DFT results

r2SCAN+rVV10 predicts that the (110) surface of CsSm2CuSe4 [Cmcm] has a surface formation energy of 0.60 J/m^2.
r2SCAN meta-GGA predicts that v_Cd^0 in Cd3ZnP8 [P21, No. 4] has a ΔM_tot per vacancy of 1.93 μ_B.
r2SCAN meta-GGA predicts that the (001) surface of In5Ga2AlAs8 [P-4, No. 81] has a surface formation energy of 0.82 J/m^2.
r2SCAN meta-GGA predicts that Pa2U2Hf5P10 [P-1, No. 2] has a heat of formation of -1.36 eV per atom.
r2SCAN+rVV10 gives BeGeAs2 [Pna21] a modulus of rigidity of 58 GPa and an E of 140 GPa.
r2SCAN meta-GGA gives Ni5Te3 [Pmmn, No. 59] a compression modulus of 98 GPa.
DD-r2SCANH with spin-orbit coupling predicts that Sr3PbSe4 [I4/mmm, No. 139] has a bandgap difference (lowest direct − fundamental, DD-r2SCANH) of 0.00 eV.
r2SCAN meta-GGA gives Ni3Ga2Ge [P-3m1, No. 164] a theoretical band gap of 0.00 eV.
DFT (PBEsol) predicts that Hf5TlB8Bi [P3m1, No. 156] has a V/N of 12.8 Å³ per atom.
r2SCAN meta-GGA gives GeSi4C5 [P21] a heat of formation of -0.15 eV per atom.
HSEsol gives GaVO4 [Cmcm] a theoretical band gap of 4.96 eV.
r2SCAN meta-GGA predicts that the (012) surface of FeRuIrGe [P21/m, No. 11] has a work function φ of 4.91 eV.
r2SCAN meta-GGA predicts that MnTi3O7 [P-1, No. 2] has a ρ_calc of 4.40 g/cm³, a formation energy with respect to competing phases of 27 meV/atom and a cohesive energy Ec of 6.45 eV per atom.
r2SCAN meta-GGA gives FeB-type titanium monosilicide [Pnma, No. 62] a heat of formation of -0.80 eV per atom. Experiment gives TiSi (Pnma) a formation enthalpy of -39.2 kcal/mol (298 K).
PBE0 predicts that MnAl30GeO48 [P1, No. 1] has a ρ_calc of 4.22 g/cm³ and a formation energy with respect to competing phases of 115 meV/atom.
HSE06 hybrid DFT predicts that Na17Li3H2(CH3)2(CN2)8 [P1, No. 1] has a theoretical band gap of 5.00 eV.
r2SCAN meta-GGA predicts that NaMn3Si3 [P63/m, No. 176] has a heat of formation of 0.12 eV per atom.
r2SCAN meta-GGA gives Zn12As7Te2 [C2/m, No. 12] a V/N of 21.9 Å³ per atom.
r2SCAN meta-GGA gives cuprous selenide (Cu2Se) [P21/c, No. 14] a theoretical lowest direct bandgap of 0.44 eV. In experiments on Cu2Se (fluorite, Fm-3m), the band gap is 1.2 eV (300 K, direct, uncertain).
r2SCAN meta-GGA gives BaIr2P4 [I4/mmm, No. 139] a V/N of 19.0 Å³ per atom.
r2SCAN meta-GGA predicts that ZnAlON [Pca21] has a compression modulus of 177 GPa.
r2SCAN meta-GGA predicts that the (001) surface of Hf5Ru8In5 [C2/m] has a surface formation energy of 0.50 J/m^2.
r2SCAN meta-GGA gives UZr3C4 [I4/mmm] a V/N of 13.7 Å³ per atom.
r2SCAN meta-GGA gives VB3 [P63/mmc, No. 194] a modulus of rigidity of 237 GPa and an E of 553 GPa.
PET-MAD, on structures that it relaxed and DFT didn't predicts that the (131) surface of Sc2Si3 [Cmcm, No. 63] (remark: on (131), next to Sc and Si) has a N2 dissociation barrier starting from the gas-phase molecule, with energies and relaxed structures from a machine-learned interatomic potential of 0.33 eV and a dissociative adsorption energy of N2 with fragments on neighboring sites, relaxed and evaluated with a machine-learned potential of -2.54 eV.
r2SCAN meta-GGA predicts that CsHf2N3 [P-3m1, No. 164] has a modulus of rigidity of 80 GPa and an E of 201 GPa.
DD-r2SCANH with spin-orbit coupling predicts that Hg2Zn2Sn3GeP8 [P-4, No. 81] has a theoretical band gap of 1.17 eV.
r2SCAN+rVV10 gives the (10-13) surface of NaTaTe2 [P63/mmc, No. 194] a surface formation energy of 0.53 J/m^2.
r2SCAN meta-GGA gives ZnMoN2 [P63/mmc] a V/N of 9.9 Å³ per atom.
vdW-DF-cx gives Nb9Se16 [P-3m1, No. 164] a V/N of 20.7 Å³ per atom.
r2SCAN meta-GGA predicts that the (130) surface of W3NiB3 [Cmcm, No. 63] (spin polarisation off) has a surface formation energy of 3.04 J/m^2.
r2SCAN meta-GGA gives Ta2MoPb [P4/nmm, No. 129] a V/N of 20.6 Å³ per atom.